Simulation summary

At the r²SCAN level, AgAsClIn (P3m1) ((0001) in-plane biaxial strain of +2%) shows a strain energy per atom of 5.541 meV per atom and a direction-averaged in-plane stress σip (positive for tension) of 1.551 GPa. At the GGA-PBE level, GeHf₄O₁₆SiSn₂ (P4̄m2) (under uniaxial strain of -0.8% in the [110] direction) shows a calculated Eg (direct) of 3.489 eV.